First-principles data

## SrCuSi (P63/mmc)
r²SCAN results
volumetric mass density: 4.39 g/cm^3
energy above the convex hull of competing phases: 19 meV atom⁻¹
density of states at the Fermi energy: 0.63 per eV per atom

## K2Pd3IrTe4 (P-4m2), wavelength: 633, thickness: 10
r²SCAN results
633 nm reflectivity contrast between light polarizations: 21 points
volume-normalized absorption cross-section of a small spherical particle in water, averaged over λ = 400–700 nm: 18.0 μm² per μm³
volume-normalized absorption cross-section of a small spherical particle in water, averaged over λ = 700–1350 nm: 23.8 μm² per μm³
mean imaginary relative permittivity ε″ due to interband transitions in the 800–2500 nm range: 13.3